Simulation summary

[r2SCAN+rVV10] amorphous SiO2 with 4.1 OH/nm², reaction [C4H7O2]* + Hf(NMe2)4 → NMe2* + [C4H7O2]Hf(NMe2)3 (Hf(NMe2)4 = tetrakis(dimethylamido)hafnium) at a full inhibitor layer of butanoic acid (bound by nPrCOOH + OH* → C4H7O2* + H2O; 3.4 per nm²), 1.45 nm² supercell (remark: not checked against measurements; an unconfirmed saddle; one patch of a glass that a learned potential made; the slab has a lower form): ETS − E(separated reactants) = 0.60 eV, activation energy from the adsorbed state = 1.44 eV
[rev-vdW-DF2//r2SCAN+rVV10] bare Ru(0001), reaction Ru(tmm)(CO)3 → Ru(tmm)(CO)2* + CO* (Ru(tmm)(CO)3 = tricarbonyl(trimethylenemethane)ruthenium) at a full inhibitor layer of 2,2,6,6-tetramethyl-3,5-heptanedione (enol) (bound by Hthd → C11H19O2* + ½ H2; 1.9 per nm²), less one molecule per cell,, 1.57 nm² cell (remark: not checked against measurements; the inhibitors move aside, over an unknown barrier): ETS − E(separated reactants) = -3.37 eV, inhibitor-induced shift in transition-state energy (inhibited minus uninhibited surface, each at its best site) = -0.03 eV, reaction energy from the separated reactants to the adsorbed products = -3.67 eV